| Crystal | Symmetry | Case | Functional | Remark | Surface energy [J/m2] |
|---|---|---|---|---|---|
| (010)-oriented Hf5ScC6 surface | No. 12 | 9.8 Å thick film | optB88-vdW | doubtful: it includes the strain energy of another functional's geometry | 3.8 |